Computed values

compound  space group  system  theory  remark  result
ZnSiN$_{2}$  #166  under uniaxial strain of +1% in the [11$\bar{2}$0] direction  DFT-LDA  -  volume 8 A^3/atom
Ga2PBi  P-4m2  -  hybrid DFT (HSE06)  -  theoretical bandgap energy 0.0 eV
MgHgZn$_{2}$Te$_{4}$  #156  -  PBE0  without LO-TO splitting  highest-frequency Γ mode without LO–TO splitting 272 1/cm
YMn₂O₆  P-31m  -  SevenNet-0 (machine-learned potential)  -  volume 12 A^3/atom
Sr$_{2}$RuAlO$_{6}$  #225  +1.5% biaxial strain parallel to (001)  DFT (r2SCAN)  not the ground state  net magnetic moment μ 0.3 μB/atom
TiSe$_{2}$  #227  -  DFT (r2SCAN)  -  polycrystalline shear modulus in the Voigt-Reuss-Hill approximation 27.27 GPa; aggregate Young's modulus Y (VRH) 68.47 GPa; elastic tensor component C$_{11}$ 73.92 GPa; elastic tensor component C$_{12}$ 33.03 GPa; elastic tensor component C$_{44}$ 33.07 GPa; Poisson's ratio from the Hill-averaged bulk and shear moduli 0.255
Al3W2V  P4/mmm  on the lattice of Ta3W2V  DFT (r2SCAN)  -  mean NN distance 2.733 angstrom; mean first-shell distance at the Al site 2.936 angstrom
Mg$_{2}$Pd$_{3}$Zn  #123  -  N12  -  volume 15 A^3/atom
InAsO$_{4}$  #63  -  DFT (PBEsol)  -  theoretical bandgap energy 1.6 eV
Sr$_{2}$BiH$_{2}$  #139  -  SevenNet-0 (machine-learned potential)  doubtful: it relaxed to a cell whose proportions differ from the given one's by over 8%  enthalpy of formation -0.7 eV/atom
TiCrSi$_{4}$C$_{6}$  #25  -  DFT-LDA  -  net magnetic moment μ 0.0 μB/atom
ScZn$_{2}$Al$_{3}$  #191  -  DFT (PBEsol)  -  density of electronic states g(E) within roughly 0.2 eV on either side of the Fermi level 0.458 states/eV per atom; polycrystalline shear modulus in the Voigt-Reuss-Hill approximation 29.48 GPa; aggregate Young's modulus Y (VRH) 79.10 GPa; elastic tensor component C$_{11}$ 118.8 GPa; elastic tensor component C$_{12}$ 71.62 GPa; elastic tensor component C$_{13}$ 49.70 GPa